We ran LDA (VWN) on NiSi (nickel monosilicide) [No. 12] and found that its N(E) within ~0.2 eV of E_F is 0.396 states/eV per atom and its average electron speed at the Fermi level is 7.858 10⁵ m/s.